Computed values

With r²SCAN, we obtain for Pd2CrTe4 in C2/m (spins up-down-up-down) (remark: doubtful) an E − E(FM start) of -11.71 meV per Cr atom. Calculations on SrCuCrS3 in Cmcm (spiral magnetic structure, 120° turn angle) with HSE06 (remark: doubtful: the k-mesh, or the interpolation on it, may be too coarse) yield an E − E(FM start) of 18.22 meV per Cr atom.